Calculated properties

amorphous HfO2 with 6.7 OH per nm², reaction O-H* + HfCl4 → O-HfCl3* + HCl at a full inhibitor layer of hexafluoroacetylacetone (enol) (bound by Hhfac + OH* → C5HO2F6* + H2O; 2.5 per nm²), less one molecule per cell,, 1.19 nm² cell, gas at 10 Pa
functional: transition-state theory on r2SCAN+rVV10
remark: not checked against measurements; one patch of a glass that a learned potential made; the reference layer relaxed to a lower form; with estimated vibrations
Arrhenius activation energy of the reaction from the adsorbed state (250 °C): 0.77 eV
log10 of the prefactor of the reaction from the adsorbed state in s⁻¹ (250 °C): 13.1
log10 of the rate constant of the reaction from the adsorbed state in s⁻¹ (250 °C): 5.7
log10 of the reverse rate constant in s⁻¹ (250 °C): 10.3
Arrhenius activation energy of desorption of the gaseous product (250 °C): 0.51 eV
log10 of the prefactor of desorption of the gaseous product in s⁻¹ (250 °C): 14.2